Simulation summary

r2SCAN+U predicts that MnTe2O5 (P42/nbc) has an electron band mass of 0.58 m_e.
r²SCAN predicts that CdCu<sub>2</sub>SiSe<sub>2</sub>S<sub>2</sub> (Fmm2, #42) has an electron band mass of 0.19 m_e.